Zr substituting for Hf at the (011) twin boundary in monoclinic HfO2 (substituting for Hf 1.6 Å from the boundary plane, charge 0, one solute atom per 1.13 nm²) was studied in r2SCAN (remark: not checked against measurements), where its segregation energy from substitutional solution in the HfO₂ bulk (negative when the solute is bound) equals -0.07 eV.
Within PBEsol, wurtzite ZnS with Ca on 4.17% of the cation sites (stress-free, one quasi-random Zn46Ca2S48 cell) (remark: the same calculation in HSE06 missed its lab check) is found to have a calculated bandgap energy (counting any defect levels) of 2.2 eV.